Within HISS, InTaO4 in I41/a is found to have a frequency of the lowest Γ-point optical mode (negative values denote imaginary frequencies) of -68.31 cm^-1.
Cd3HgSTe3 in P3m1 was studied in PBEsol+SOC (remark: doubtful: it includes the strain energy of another functional's geometry), where its E_f equals -0.3 eV atom⁻¹.